Computed values

GaNO4 (space group I-4), (100) surface, 9.1 Å film by HSE06@PBE → calculated smallest direct gap 5.292 eV
ZnSiSb₂ (space group R3m) by GGA-PBE → density of states within about 0.2 eV of the Fermi level 0.225 states/eV per atom, mean Fermi velocity 4.489 10⁵ m/s
TaWMoN₃ (space group R3), neutral Cᵢ center, calculated in a cell of 24 atoms by r²SCAN → density of states within about 0.4 eV of the Fermi level 0.385 states/eV per atom
Ga₅PAs₂Sb₂(11-20) slab (space group R3m), 6.2 Å thick film by DFT-LDA → ionization potential 5.07 eV